Computed values

tetragonal SrMoO4
functional: HSE06+D3
total (electronic + ionic) dielectric constant: 9.2
measured: static permittivity = 9.49 (ceramic, microwave frequency)